DFT results

1. Ti3Fe4Ga [P4/mmm]: PBEsol bulk modulus B_0 210 GPa
2. CoNiCu2 [P-6m2]: EAM (force field) bulk modulus B_0 133 GPa
3. Sc2InTe [#194], on the lattice of Sc2InSe: r²SCAN bulk modulus B_0 101 GPa
4. TiNb5Al2 [#115]: SevenNet-l3i5 (machine-learned potential) bulk modulus B_0 143 GPa
5. NaBe4As2P [C2/m]: SevenNet-0 (machine-learned potential) bulk modulus B_0 56 GPa
6. HfNi2Zn [#123]: r²SCAN bulk modulus B_0 158 GPa
7. Sr5Ga5Pb [#187]: PET-MAD-S 1.6 (machine-learned potential) bulk modulus B_0 37 GPa
8. CoCuAl5 [#160]: EAM (force field) (remark: doubtful: it relaxed to a cell whose proportions differ from the given one's by over 8%) bulk modulus B_0 92 GPa
9. Pt2Al [#139]: PET-MAD-S 1.6 (machine-learned potential) bulk modulus B_0 181 GPa
10. CuAsN2 [#122]: PBEsol bulk modulus B_0 168 GPa
11. SrLa2HfO6 [#148]: r²SCAN bulk modulus B_0 103 GPa
12. ordered Cd0.25Hg0.25Zn0.5Te0.5Se0.5 [#1]: MACE-MPA-0 (machine-learned potential) bulk modulus B_0 42 GPa
13. Cd3Zn3SSe5 [#156]: Stillinger-Weber (force field) bulk modulus B_0 63 GPa
14. ordered Ga0.5Al0.5As0.5Sb0.5 [#10]: PET-OMAD-S (machine-learned potential) bulk modulus B_0 51 GPa
15. ordered In0.25Ga0.375Al0.375N [#156]: PET-OMat-S (machine-learned potential) bulk modulus B_0 159 GPa
16. TaPt4Al5 [#123]: PET-OMat-S (machine-learned potential) bulk modulus B_0 174 GPa